Task: estimate the r2SCAN meta-GGA result for Sr2AuBiO6 in C2/m (+0.8% (010) biaxial strain) (remark: without LO-TO splitting).
Answer: highest zone-center phonon frequency 674 cm-1

Task: estimate the HSE06 hybrid DFT result for Ga5N3P2 in R3m.
Answer: density of states within about 0.2 eV of the Fermi level 0.033 states/eV per atom

Q: What does HSEsol give for Rb2AuBr in Fm-3m?
A: The volume is 34.3 Å³/atom.

Q: What does GGA-PBEsol give for TiPt2Ga in P63/mmc?
A: The formation energy is -0.84 eV/atom.

Q: What does PET-MAD-S 1.6 (machine-learned potential) give for Li2InAlSeS3 in P1 (+1.6% biaxial strain in the (001) plane)?
A: The energy relative to the unstrained cell is 1.494 meV/atom and the mean in-plane stress, positive in tension is 0.660 GPa.

Q: What does r2SCAN meta-GGA give for Zr4AgAu3Zn4 in Imm2?
A: The density of states within about 0.4 eV of the Fermi level is 0.573 states/eV per atom, the highest zone-centre vibration of the computed cell is 224.8 cm⁻¹ and the energy of mixing from ZrAgZn and ZrAuZn in the P-6m2 structure is -1.629 meV/atom.

Task: estimate the GGA-PBEsol result for Sc5YO9 in P31m.
Answer: computed smallest direct gap 3.535 eV

Task: estimate the HSEsol result for Ti2NiAl8 in P4/mmm.
Answer: volume 15.0 Å³/atom

Task: estimate the optB88-vdW result for NbRuMo2 in Imm2.
Answer: volume 16.0 Å³/atom

Task: estimate the HSE06 hybrid DFT result for ScYSe3 in P21/m.
Answer: lowest optical phonon at the zone centre (negative if imaginary) 44.55 cm⁻¹

Q: What does vdW-DF2 give for AgAuO2 in Cmcm (on the lattice of NaAuO2)?
A: The density of states within about 0.2 eV of the Fermi level is 0.130 states/eV per atom.

Q: What does r2SCAN meta-GGA give for Na2AuBr in Fm-3m?
A: The formation energy is -0.91 eV/atom.

Q: What does r2SCAN meta-GGA give for ZrRh2Ga in Immm?
A: The lattice constant a is 4.224 Å, the lattice constant b is 4.216 Å, the density is 9.814 g/cm³, the mean distance to the nearest neighbour is 2.734 Å and the mean distance from Zr to its 12 nearest neighbours is 2.819 Å.

Q: What does DFT-LDA give for HfSeH2 in Pmn21 (uniaxial [100] strain of -2%) (remark: doubtful: the gap is so narrow that the bands may be crossed or inverted)?
A: The computed smallest direct gap is 0.328 eV.

Q: What does HSE06 hybrid DFT give for In3AlAs2P2 in Pmm2?
A: The computed band gap is 1.35 eV.

Q: What does HSE06 hybrid DFT give for ordered Hg0.25Zn0.75Te in R3m (remark: without LO-TO splitting)?
A: The highest zone-center phonon frequency is 191 cm-1.

Q: What does SevenNet-0 (machine-learned potential) give for YLu3Sb2S2 in Cm (remark: without LO-TO splitting)?
A: The highest zone-center phonon frequency is 246 cm-1.

Task: estimate the r2SCAN meta-GGA result for TiGaSi in Cmcm (+2.4% (001) biaxial strain, out-of-plane dimension fixed) (remark: without LO-TO splitting).
Answer: highest zone-center phonon frequency 384 cm-1

Task: estimate the HLE17 result for ScTe in P63/mmc (under an applied pressure of 3 GPa).
Answer: density of states within about 0.2 eV of the Fermi level 0.733 states/eV per atom

Q: What does PET-OMat-S (machine-learned potential) give for In3Al3P5Sb in Cm?
A: The elastic Debye temperature is 329.8 K.

Task: estimate the GGA-PBEsol result for SrCaNCl in R3m.
Answer: mean electronic relative permittivity 4.815 and long-wavelength refractive index (mean over directions) 2.194

Task: estimate the GGA-PBEsol result for In4GaAlN6 in P3m1.
Answer: volume 13.9 Å³/atom

Q: What does HSE06 hybrid DFT give for HfZrP2S2 in Imm2 (lattice fixed to that of HfZrAs2S2)?
A: The computed band gap is 0.00 eV.

Task: estimate the GGA-PBEsol result for ZnInGaTe4 in I-4.
Answer: transverse speed of sound in a polycrystal 1.793 km/s and elastic Debye temperature 188.8 K

Task: estimate the HISS+SOC result for Cd3Hg2S4Te in Imm2 (-1.5% (100) biaxial strain).
Answer: computed smallest direct gap 0.995 eV, energy relative to the unstrained cell 3.483 meV/atom and mean in-plane stress, positive in tension -1.384 GPa

Task: estimate the DFT-LDA result for B5P2As2Sb in R3m.
Answer: formation energy -0.04 eV/atom

Task: estimate the GGA-PBEsol result for Ga4AlP4As in Imm2 (-1.6% (010) biaxial strain).
Answer: energy relative to the unstrained cell 5.900 meV/atom and mean in-plane stress, positive in tension -2.896 GPa

Q: What does r2SCAN meta-GGA give for Mg2SiO4 in Cmc21 (+2.4% (001) biaxial strain)?
A: The lattice constant a is 2.831 Å, the lattice constant b is 9.601 Å, the lattice constant c is 9.253 Å, the density is 3.716 g/cm³, the mean distance to the nearest neighbour is 1.856 Å and the shortest distance from Mg to its first shell of neighbours is 2.017 Å.
As measured, unstrained Mg2SiO4 (olivine, Pnma) has a density of 3.217 g/cm³.

Q: What does PET-MAD-S 1.6 (machine-learned potential) give for Ag2CuSbSe4 in I-4?
A: The formation energy is -0.18 eV/atom.

Task: estimate the v2-sregTM result for Gd3KNa2S6 in C2/m.
Answer: computed band gap 2.08 eV

Task: estimate the MACE-MPA-0 (machine-learned potential) result for TiVZn4 in F-43m (remark: not the ground state).
Answer: bulk modulus 125 GPa

Task: estimate the GGA-PBEsol result for ordered Ga0.5Al0.5N in R-3m (uniaxial [11-20] strain of +1.6%).
Answer: energy relative to the unstrained cell 3.101 meV/atom and uniaxial stress, positive in tension 6.919 GPa